Computed values

| crystal | functional | result |
|---|---|---|
| SiC adsorbed on Si-terminated PtSi(011) (axes b < a < c) | rev-vdW-DF2 | nearest surface Si distance from adsorbate C 1.85 angstrom; nearest surface Pt distance from adsorbate C 2.15 angstrom; nearest surface Pt distance from adsorbate Si 2.53 angstrom; nearest-neighbour distance from adsorbate Si to surface Si 2.57 angstrom; d_C–Si of the adsorbed species 1.88 angstrom |
| CH3CH2CH2 adsorbed on Ni/Si-terminated NiSi(010) (axes b < a < c) | rev-vdW-DF2 | nearest surface Si distance from adsorbate C 1.92 angstrom; longest carbon-carbon bond length in the adsorbate 1.53 angstrom |